When Ra₂AuSb (radium gold antimonide) in Fm3̄m is calculated with r2SCAN, the magnetic moment is 0.00 μB/atom.